Computed values

* K4Hf5O12 (space group P-3m1, no. 164), neutral oxygen vacancy (V_O) (3-fold site), 42 atoms/cell: r2SCAN meta-GGA average outward movement of the atoms coordinating the defect site 0.035 Å, maximum host-atom displacement Δr_max 0.082 Å